With r2SCAN+rVV10, we obtain for a surface Si atom (bonded to H, 2 Si and Ge; 0.1 Å below the surface's top heavy atom) of dimerized (100) surface of Si0.5Ge0.5 with (2×1) periodicity and one hydrogen atom adsorbed on each dimer atom (remark: one random arrangement of the alloy) a d_Si-H of 1.49 angstrom, a Si-Si bond length (min) of 2.35 angstrom, a longest Si-Si bond distance of 2.36 angstrom and a d_Si-Ge of 2.46 angstrom.

Calculations on an O vacancy (charge +1; the missing O was bonded to 3 In and 1 Zn; nearest metals Zn at 1.9 Å, In at 2.1 Å, In at 2.2 Å, In at 2.8 Å and Zn at 3.0 Å) in In-Ga-Zn oxide (amorphous, 5:1:3 metal atomic ratio) with HSE06 on r2SCAN geometries (remark: not checked against measurements; a learned potential made the glass; it may ionize in a larger cell; this form is never the stable one in HSE06) yield an rms EPR linewidth ΔB_rms (whole pattern, In, Ga and H hyperfine structure) of 185.7 mT, an RMS field spread σ_B of the whole In, Ga and H EPR hyperfine pattern about its center of gravity (largest single-nucleus contribution excluded) of 35.4 mT and a normalized participation ratio of the spin density (~170-atom cell) of 0.072.